- pristine Ta(110), surface Ta atom (bonded to 10 Ta, and to Cl of the adsorbate; level with the adsorbate-free surface's top heavy atom; one of 5 alike) beside the adsorbed product of the step WCl5 → WCl4* + Cl*, coverage 0.81 per nm²: r²SCAN+rVV10 (remark: the product may have lower forms) shortest Ta–Ta bond length 2.76 angstrom, longest Ta–Ta bond length 3.28 angstrom, tantalum–chlorine bond distance to the adsorbate 2.61 angstrom